Relaxed structures from a DFT study of the reaction ZnEt2 → ZnEt* + Et* (dissociative adsorption) on bare monoclinic ZrO2(-111)

They can include metastable forms, forms that only their symmetry keeps from distorting, and reference structures, such as a clean host or a free molecule. Many lattices were held, and may come from another functional. Learned potentials proposed many of the starting structures, and made any amorphous part.

A slab (4 C, 10 H, 72 O, 1 Zn and 36 Zr atoms), relaxed in r2SCAN+rVV10 with the first 36 atoms held:
123
Lattice="11.9703 0 0 -4.9808 11.1149 0 0 0 25" pbc="T T F"
O 8.003 3.232 6
O 2.352 6.937 6
O -3.298 10.642 6
O 10.682 0.442 6.446
O 5.032 4.147 6.446
O -0.619 7.852 6.446
O 4.436 0.532 6.537
O -1.214 4.237 6.537
O 5.106 7.942 6.537
O 8.232 0.659 6.926
Zr 9.528 2.347 6.899
O 2.582 4.364 6.926
Zr 3.877 6.052 6.899
O -3.069 8.069 6.926
Zr -1.773 9.757 6.899
O 1.8 2.027 7.142
O 8.12 5.732 7.142
O 2.47 9.437 7.142
Zr 3.832 2.599 7.155
Zr -1.819 6.304 7.155
Zr 4.501 10.009 7.155
Zr 6.307 0.128 7.431
Zr 0.589 0.353 7.428
Zr 0.657 3.833 7.431
Zr 6.909 4.058 7.428
Zr 6.976 7.538 7.431
Zr 1.258 7.762 7.428
O 5.876 2.143 7.948
O 0.226 5.848 7.948
O 6.546 9.553 7.948
O -0.562 2.257 8.149
O 5.758 5.962 8.149
O 0.108 9.667 8.149
O 8.593 3.098 8.498
O 2.943 6.803 8.498
O -2.708 10.508 8.498
O 3.78 2.964 9.137
O -1.874 6.673 9.136
O 4.45 10.373 9.137
O 6.693 0.22 9.512
O 1.045 3.919 9.511
O 7.367 7.63 9.514
O 0.246 0.301 9.742
O 6.563 4.01 9.736
O 0.909 7.719 9.742
Zr 5.543 2.073 10.049
Zr -0.11 5.778 10.054
Zr 6.215 9.478 10.051
O 4.243 0.476 10.186
O -1.402 4.172 10.177
O 4.919 7.882 10.185
Zr -0.274 2.294 10.287
Zr 6.045 6.003 10.29
Zr 0.387 9.714 10.31
Zr 8.621 3.613 10.516
Zr 2.965 7.311 10.512
Zr -2.68 11.017 10.523
O 9.746 1.721 10.616
O 4.096 5.431 10.613
O -1.557 9.137 10.631
Zr 8.452 0.134 10.749
Zr 2.799 3.841 10.752
Zr -2.846 7.53 10.766
O 1.787 1.891 11.073
O 8.095 5.597 11.072
O 2.449 9.306 11.065
O 7.298 1.981 11.298
O 1.655 5.689 11.286
O -3.998 9.394 11.313
O 4.568 2.942 11.669
O -1.121 6.606 11.66
O 5.217 10.326 11.666
O -0.235 2.846 12.296
O 6.081 6.545 12.308
O 0.442 10.302 12.319
O 8.917 3.637 12.649
O 3.276 7.361 12.657
O -2.362 11.066 12.699
O 2.466 3.79 12.846
O 8.122 0.061 12.856
O -3.19 7.463 12.872
Zr 2.132 9.241 13.307
Zr 1.438 1.865 13.356
Zr 7.697 2.071 13.375
Zr 7.766 5.554 13.375
Zr 2.034 5.787 13.381
O 0.866 7.596 13.437
Zr -3.609 9.482 13.386
O 0.207 0.191 13.533
Zr 4.519 3.354 13.642
O 6.552 3.88 13.625
Zr 5.186 10.725 13.643
Zr -1.13 6.993 13.665
Zr -1.183 3.558 13.904
O 0.132 5.24 13.888
Zr 5.149 7.272 13.914
O 6.456 8.978 13.95
Zr -0.517 11.051 13.947
O 5.789 1.549 13.972
O -1.691 9.022 14.213
O 9.563 1.667 14.272
O 3.32 1.823 14.322
O 3.939 5.376 14.255
O 3.988 9.164 14.343
O -2.34 5.423 14.357
O 0.338 2.651 14.802
O 6.669 6.369 14.808
O 1.021 9.969 14.807
H 1.954 7.175 15.616
H -3.2 10.95 15.562
H -0.654 6.425 16.01
Zn -0.417 9.098 16.055
H 4.068 0.701 16.361
H 1.562 5.691 16.526
C 1.42 6.779 16.497
C -0.052 7.199 16.517
C -2.821 10.822 16.591
C -1.295 10.824 16.653
H -3.24 9.878 16.957
H 1.689 0.525 17.148
H 1.967 7.197 17.346
H -0.43 7.107 17.544
H -0.982 10.77 17.706

A slab (4 C, 10 H, 72 O, 1 Zn and 36 Zr atoms), relaxed in r2SCAN+rVV10 with the first 36 atoms held:
123
Lattice="11.9703 0 0 -4.9808 11.1149 0 0 0 25" pbc="T T F"
O 8.003 3.232 6
O 2.352 6.937 6
O -3.298 10.642 6
O 10.682 0.442 6.446
O 5.031 4.147 6.446
O -0.619 7.852 6.446
O 4.436 0.532 6.537
O -1.214 4.237 6.537
O 5.106 7.942 6.537
O 8.232 0.659 6.927
Zr 9.528 2.347 6.899
O 2.582 4.364 6.927
Zr 3.877 6.052 6.899
O -3.069 8.069 6.927
Zr -1.773 9.757 6.899
O 1.8 2.027 7.142
O 8.12 5.732 7.142
O 2.47 9.437 7.142
Zr 3.832 2.599 7.155
Zr -1.819 6.304 7.155
Zr 4.501 10.009 7.155
Zr 6.307 0.128 7.431
Zr 0.589 0.353 7.428
Zr 0.657 3.833 7.431
Zr 6.909 4.058 7.428
Zr 6.976 7.538 7.431
Zr 1.258 7.763 7.428
O 5.876 2.143 7.948
O 0.226 5.848 7.948
O 6.546 9.553 7.948
O -0.562 2.257 8.149
O 5.758 5.962 8.149
O 0.108 9.667 8.149
O 8.593 3.098 8.498
O 2.943 6.803 8.498
O -2.708 10.508 8.498
O 3.781 2.958 9.136
O -1.875 6.669 9.141
O 4.448 10.369 9.138
O 6.692 0.218 9.513
O 1.042 3.92 9.51
O 7.37 7.629 9.516
O 0.243 0.298 9.743
O 6.564 4.009 9.736
O 0.909 7.72 9.741
Zr 5.546 2.071 10.049
Zr -0.114 5.78 10.055
Zr 6.215 9.476 10.05
O 4.246 0.475 10.202
O -1.403 4.174 10.186
O 4.922 7.88 10.183
Zr -0.276 2.292 10.286
Zr 6.047 6.001 10.29
Zr 0.386 9.713 10.315
Zr 8.62 3.609 10.518
Zr 2.968 7.316 10.508
Zr -2.681 11.014 10.522
O 9.744 1.718 10.614
O 4.096 5.43 10.608
O -1.563 9.137 10.62
Zr 2.8 3.838 10.743
Zr 8.449 0.128 10.752
Zr -2.844 7.529 10.776
O 1.786 1.89 11.062
O 8.096 5.595 11.077
O 2.445 9.305 11.07
O 7.298 1.979 11.299
O 1.655 5.693 11.279
O -3.999 9.389 11.314
O 4.571 2.945 11.665
O -1.098 6.628 11.678
O 5.209 10.318 11.665
O -0.239 2.836 12.294
O 6.073 6.535 12.311
O 0.427 10.252 12.334
O 3.27 7.36 12.646
O 8.912 3.633 12.653
O -2.373 11.072 12.699
O 2.468 3.779 12.834
O 8.114 0.055 12.86
O -3.199 7.454 12.879
Zr 1.433 1.858 13.345
Zr 2.121 9.233 13.329
Zr 7.693 2.067 13.376
Zr 7.762 5.551 13.38
Zr 2.038 5.777 13.358
Zr -3.616 9.48 13.385
O 0.193 0.187 13.512
Zr 4.515 3.349 13.637
O 6.548 3.877 13.636
O 0.901 7.567 13.584
Zr 5.178 10.721 13.641
Zr -1.13 6.979 13.694
Zr -1.184 3.547 13.905
O 0.132 5.214 13.872
Zr 5.144 7.271 13.915
O 5.779 1.545 13.953
O 6.449 8.974 13.952
Zr -0.532 11.052 13.959
O -1.688 9.018 14.174
O 9.558 1.657 14.274
O 3.314 1.828 14.318
O 3.915 5.382 14.264
O 3.981 9.157 14.347
O -2.34 5.417 14.364
O 0.334 2.631 14.798
O 6.662 6.368 14.812
O 1.011 9.981 14.828
H -3.264 10.981 15.466
H -0.284 6.404 15.948
Zn -0.459 9.105 16.013
H 3.93 0.748 16.363
C -2.902 10.749 16.484
C -0.484 7.233 16.649
C -1.381 10.838 16.585
H -3.27 9.746 16.732
H -2.655 6.944 16.786
H 1.541 0.356 17.11
H 0.389 7.163 17.314
C -1.768 6.923 17.43
H -1.088 10.724 17.639
H -1.746 5.933 17.9
H -1.935 7.656 18.226

A slab (4 C, 10 H, 72 O, 1 Zn and 36 Zr atoms), relaxed in r2SCAN+rVV10 with the first 36 atoms held:
123
Lattice="11.9703 0 0 -4.9808 11.1149 0 0 0 25" pbc="T T F"
O 8.003 3.232 6
O 2.352 6.937 6
O -3.298 10.642 6
O 10.682 0.442 6.446
O 5.031 4.147 6.446
O -0.619 7.852 6.446
O 4.436 0.532 6.537
O -1.214 4.237 6.537
O 5.106 7.942 6.537
O 8.232 0.659 6.927
Zr 9.528 2.347 6.899
O 2.582 4.364 6.927
Zr 3.877 6.052 6.899
O -3.069 8.069 6.927
Zr -1.773 9.757 6.899
O 1.8 2.027 7.142
O 8.12 5.732 7.142
O 2.47 9.437 7.142
Zr 3.832 2.599 7.155
Zr -1.819 6.304 7.155
Zr 4.501 10.009 7.155
Zr 6.307 0.128 7.431
Zr 0.589 0.353 7.428
Zr 0.657 3.833 7.431
Zr 6.909 4.058 7.428
Zr 6.976 7.538 7.431
Zr 1.258 7.763 7.428
O 5.876 2.143 7.948
O 0.226 5.848 7.948
O 6.546 9.553 7.948
O -0.562 2.257 8.149
O 5.758 5.962 8.149
O 0.108 9.667 8.149
O 8.593 3.098 8.498
O 2.943 6.803 8.498
O -2.708 10.508 8.498
O 3.78 2.964 9.137
O -1.874 6.673 9.136
O 4.45 10.373 9.137
O 6.693 0.22 9.512
O 1.045 3.919 9.511
O 7.367 7.63 9.514
O 0.245 0.301 9.742
O 6.563 4.01 9.736
O 0.909 7.719 9.742
Zr 5.544 2.073 10.049
Zr -0.11 5.778 10.054
Zr 6.214 9.477 10.051
O 4.243 0.476 10.187
O -1.402 4.172 10.176
O 4.919 7.882 10.183
Zr -0.274 2.294 10.287
Zr 6.045 6.003 10.29
Zr 0.387 9.714 10.309
Zr 8.621 3.613 10.517
Zr 2.965 7.311 10.512
Zr -2.68 11.017 10.523
O 9.747 1.721 10.617
O 4.096 5.431 10.613
O -1.557 9.137 10.631
Zr 8.451 0.133 10.749
Zr 2.799 3.84 10.751
Zr -2.846 7.531 10.766
O 1.787 1.891 11.071
O 8.095 5.597 11.072
O 2.448 9.306 11.065
O 7.299 1.981 11.298
O 1.655 5.689 11.287
O -3.998 9.394 11.312
O 4.567 2.941 11.669
O -1.12 6.605 11.662
O 5.214 10.324 11.665
O -0.233 2.85 12.296
O 6.083 6.55 12.307
O 0.442 10.3 12.319
O 8.918 3.637 12.649
O 3.277 7.361 12.656
O -2.363 11.066 12.699
O 2.467 3.788 12.845
O 8.121 0.06 12.856
O -3.191 7.463 12.872
Zr 2.13 9.241 13.311
Zr 1.439 1.864 13.355
Zr 7.698 2.071 13.374
Zr 7.766 5.555 13.375
Zr 2.036 5.786 13.379
O 0.869 7.594 13.448
Zr -3.609 9.482 13.386
O 0.204 0.192 13.522
Zr 4.519 3.354 13.641
O 6.552 3.881 13.622
Zr 5.185 10.726 13.641
Zr -1.129 6.992 13.666
Zr -1.181 3.558 13.905
O 0.135 5.239 13.896
Zr 5.149 7.273 13.913
Zr -0.517 11.051 13.944
O 5.789 1.55 13.97
O 6.457 8.98 13.954
O -1.687 9.019 14.207
O 9.564 1.665 14.271
O 3.321 1.823 14.321
O 3.938 5.377 14.254
O 3.987 9.165 14.342
O -2.339 5.423 14.358
O 0.339 2.646 14.802
O 6.668 6.369 14.808
O 1.016 9.971 14.811
H -3.209 10.925 15.504
H 1.946 7.168 15.642
H -0.642 6.422 16.021
Zn -0.429 9.099 16.057
H 4.011 0.697 16.366
C 1.416 6.808 16.54
C -0.061 7.206 16.537
C -2.861 10.781 16.543
H 1.574 5.724 16.619
C -1.337 10.813 16.649
H -3.275 9.823 16.879
H 1.615 0.468 17.093
H 1.954 7.275 17.37
H -0.455 7.116 17.558
H -1.055 10.76 17.71

A slab (4 C, 10 H, 72 O, 1 Zn and 36 Zr atoms), relaxed in r2SCAN+rVV10 with the first 36 atoms held:
123
Lattice="11.9703 0 0 -4.9808 11.1149 0 0 0 25" pbc="T T F"
O 8.003 3.232 6
O 2.352 6.937 6
O -3.298 10.642 6
O 10.682 0.442 6.446
O 5.031 4.147 6.446
O -0.619 7.852 6.446
O 4.436 0.532 6.537
O -1.214 4.237 6.537
O 5.106 7.942 6.537
O 8.232 0.659 6.927
Zr 9.528 2.347 6.899
O 2.582 4.364 6.927
Zr 3.877 6.052 6.899
O -3.069 8.069 6.927
Zr -1.773 9.757 6.899
O 1.8 2.027 7.142
O 8.12 5.732 7.142
O 2.47 9.437 7.142
Zr 3.832 2.599 7.155
Zr -1.819 6.304 7.155
Zr 4.501 10.009 7.155
Zr 6.307 0.128 7.431
Zr 0.589 0.353 7.428
Zr 0.657 3.833 7.431
Zr 6.909 4.058 7.428
Zr 6.976 7.538 7.431
Zr 1.258 7.763 7.428
O 5.876 2.143 7.948
O 0.226 5.848 7.948
O 6.546 9.553 7.948
O -0.562 2.257 8.149
O 5.758 5.962 8.149
O 0.108 9.667 8.149
O 8.593 3.098 8.498
O 2.943 6.803 8.498
O -2.708 10.508 8.498
O 3.778 2.959 9.138
O -1.875 6.667 9.136
O 4.448 10.367 9.14
O 6.693 0.219 9.513
O 1.044 3.916 9.512
O 7.364 7.63 9.515
O 0.246 0.3 9.74
O 6.561 4.008 9.735
O 0.909 7.718 9.743
Zr 5.543 2.072 10.049
Zr -0.11 5.777 10.056
Zr 6.212 9.477 10.05
O 4.245 0.475 10.192
O -1.398 4.17 10.189
O 4.919 7.883 10.199
Zr -0.274 2.291 10.288
Zr 6.044 6 10.29
Zr 0.387 9.712 10.31
Zr 8.62 3.61 10.516
Zr 2.963 7.309 10.514
Zr -2.679 11.017 10.521
O 9.743 1.72 10.604
O 4.092 5.431 10.604
O -1.56 9.135 10.625
Zr 8.452 0.133 10.753
Zr 2.798 3.838 10.754
Zr -2.845 7.526 10.764
O 1.785 1.888 11.077
O 8.094 5.594 11.069
O 2.447 9.305 11.07
O 7.299 1.979 11.298
O 1.653 5.687 11.288
O -3.999 9.393 11.31
O 4.569 2.949 11.667
O -1.12 6.609 11.661
O 5.233 10.347 11.671
O -0.249 2.805 12.308
O 6.072 6.517 12.311
O 0.427 10.282 12.324
O 8.913 3.634 12.649
O 3.269 7.357 12.661
O -2.371 11.059 12.697
O 2.461 3.784 12.846
O 8.12 0.053 12.858
O -3.192 7.452 12.869
Zr 2.119 9.239 13.316
Zr 1.434 1.856 13.368
Zr 7.697 2.066 13.375
Zr 7.762 5.546 13.379
Zr 2.03 5.782 13.383
O 0.86 7.591 13.45
Zr -3.616 9.472 13.376
O 0.228 0.17 13.637
Zr 4.518 3.347 13.643
O 6.554 3.87 13.648
Zr -1.136 6.989 13.67
Zr 5.184 10.713 13.653
O 5.783 1.536 13.935
Zr -1.187 3.55 13.911
O 0.123 5.233 13.872
Zr 5.141 7.259 13.914
O 6.442 8.955 13.914
Zr -0.526 11.04 13.951
O -1.72 9.02 14.237
O 9.562 1.661 14.275
O 3.321 1.819 14.322
O 3.933 5.368 14.257
O 3.981 9.163 14.349
O -2.343 5.418 14.362
O 0.344 2.665 14.808
O 6.667 6.368 14.809
O 1.004 9.971 14.814
H 1.963 7.193 15.617
H 2.968 0.203 16.01
H -0.635 6.408 15.994
Zn -0.447 9.087 16.104
H 5.379 1.11 16.543
H 1.587 5.695 16.514
C 1.431 6.782 16.493
C -0.046 7.183 16.515
C -1.289 10.825 16.684
C 4.631 0.77 17.27
H 1.971 7.199 17.348
H -0.426 7.067 17.539
H -1.958 10.453 17.474
H 4.097 1.658 17.628
H 5.197 0.362 18.112
